zinc-blende ZnSe in F-43m, Zn vacancy defect neighboring a Zn vacancy defect, ground-state configuration in each charge state / HSE06 hybrid DFT (remark: the pair may not be bound; an unsure charge correction; not checked against measurements) / relaxation volume (charge -4, Fermi level at the valence band top): -14.4 Å³ / relaxation volume (charge -4, Fermi level at the conduction band bottom): -60.6 Å³
3C-SiC (F-43m) with Cd on 1.56% of the Si sites (7.6×10²⁰ cm⁻³), periodic array of neutral dopants, at the undoped r2SCAN lattice, no spin-orbit coupling / TASK on r2SCAN geometries (remark: not checked against measurements; the valence band edge is ill-defined) / computed mean energy of the second-lowest minority-spin impurity band in the gap (above the valence band edge): 0.74 eV / computed bottom of the second-lowest minority-spin impurity band in the gap (above the valence band edge): 0.64 eV / computed top of the second-lowest minority-spin impurity band in the gap (above the valence band edge): 0.84 eV / filling of the second-lowest minority-spin impurity band in the gap: 4 % / share on Cd of the second-lowest minority-spin impurity band in the gap: 18 % / share on Cd's neighbors of the second-lowest minority-spin impurity band in the gap: 38 %